Simulation summary

* Bi7TaSb24Se48 (Cm): r2SCAN+rVV10 energy of formation -0.29 eV/atom